Compound	Space group	Case	Theory	DOS within ~0.4 eV of EF [states/eV per atom]
N₆NbTi₃Zr₂	#25	neutral Ti antisite on the Zr site (TiZr) (site 2 of 2), simulation box of 48 atoms	DFT (PBEsol)	0.411